{"compound": "clean C54-TiSi2(001)", "system": "surface Ti atom (bonded to 5 Si, and to O of the adsorbate; level with the adsorbate-free surface's top heavy atom) beside reacted O2 (split into 2 × O (on Si and Ti)), coverage 0.64 per nm²", "method": "r²SCAN ΔSCF on r²SCAN+rVV10 geometries", "remark": "its lab check passed, but had no case like this; the thin slab distorts; the surface is metastable, as it has a lower form; other products may be lower", "titanium 2p3/2 core-electron binding energy shift (ΔCEBE) from the same level in the substrate [eV]": 0.99, "Ti 2p3/2 CLS in the initial-state approximation, relative to the substrate peak [eV]": 1.17, "Ti 2p3/2 final-state shift vs. the substrate line [eV]": -0.18}
{"compound": "clean TiN(100) slab", "system": "surface Ti atom (bonded to 5 N, and to O of the adsorbate; 0.2 Å above the adsorbate-free surface's top heavy atom) beside intact adsorbed OH, coverage 0.86 per nm²", "method": "RPBE ΔSCF on r²SCAN+rVV10 geometries", "remark": "its lab check passed, but had no case like this", "titanium 2p3/2 core-electron binding energy shift (ΔCEBE) from the same level in the substrate [eV]": 0.74}